hexagonal H3O3Y by PBE -> formation energy -1.95 eV per atom [observed: formation enthalpy = -339.5 kcal/mol (298 K)]